Task: estimate the LDA result for P42/nmc tetragonal ZrO2, Ca on 3.12% of cation sites, compensating O vacancies on 1.56% of O sites (clamped to the polar phase's (111) plane at -3% biaxial strain, in its own lowest orientation, one quasi-random Zr31CaO63 cell) (remark: not checked against measurements).
Answer: ⟨ε∞⟩ 5.48